Calculated properties

Ti3O5 (C2) by r2SCAN+U => maximum atomic magnetic moment μ_max 0.59 μB, net magnetization 0.00 T, lowest energy among non-FM spin configurations, referenced to FM -22.1 meV per magnetic atom
Mn₈CuAl₃B₈ (#10) by r2SCAN => maximum atomic magnetic moment μ_max 2.61 μB, net magnetization 0.00 T, abs(P(EF)) 0.00 %, lowest energy among non-FM spin configurations, referenced to FM -62 meV per magnetic atom